Q: What does DFT (PBEsol) give for atomic hydrogen adsorbed on the (111) surface of Cu (Fm-3m) (unreconstructed, with the B step (close-packed, with a triangular microfacet), on the vicinal (332) surface with terraces 11.7 Å wide, one H per 7.6 Å of step, with H at the step, in an hcp hollow, bonded to 1 Cu of the step's edge and 2 Cu of the terrace) (remark: converged only to about 0.04 eV)?
A: The work function minus that of the bare surface is 0.05 eV.